DFT results

[r2SCAN+rVV10] a Ge dangling bond (backed by three Ge) near the interface of HfO2 on Ge(001), 0.7 Å into the Ge from interface 2, the lower (001) face of Ge against HfO2, total charge 0, reaction: Ge-H + HF → Ge-F + H2 (remark: one path at one site in one model; an end point may not be fully relaxed; more than one step, with one saddle converged; HSE06 and r2SCAN have different tops; not checked against measurements): energy of the transition state with respect to a lone neutral passivated site and a free HF molecule = 0.42 eV